Computed values

Task: estimate the r²SCAN, from the optical spectrum result for AgBr$_{4}$ (R$\bar{3}$m).
Answer: free-carrier plasma frequency ω$_{p}$ 2.49 eV